Simulation summary

| Crystal | System | Theory | Remark | Mean nearest-neighbor distance of Zr [Å] | Shortest nearest-neighbor distance of Zr [Å] | Longest nearest-neighbor distance of Zr [Å] | Displacement of Zr from the lattice site [Å] | Mean nearest-neighbor distance of the replaced atom in the undoped host [Å] | Mean linear lattice strain if the cell were freed [%] |
|---|---|---|---|---|---|---|---|---|---|
| Zn2SnO4 (P4122) with Zr on 12.5% of the Zn sites (3.1×10²¹ cm⁻³) | periodic array of neutral dopants, site beside 4 O, at the undoped r2SCAN lattice, site symmetry 1 | DFT (r2SCAN) | not checked against measurements; the host is distorted throughout the cell; another form is close in energy, and other methods may prefer it | 2.185 | 1.975 | 2.690 | 0.82 | 1.994 | 1.199 |